Simulation summary

Q: What does r²SCAN give for N_Si substitutional defect at the interface between Al(001) and Si(001) (at a coverage of 0.42 × 10¹⁴ atoms cm⁻²) (remark: another sort of site lies lower; an idealized interface; this method failed its lab check)?
A: The shift of the electron barrier (doped less clean) is -0.03 eV.

Task: estimate the r2SCAN+rVV10 result for tetragonal InGaAs2(112) [zincblende (110)] covered by tetragonal AgInSe2(110), coincidence cell 2.
Answer: work of separation 1.15 J/m², shortest distance across 2.45 Å and interface dipole 0.26 eV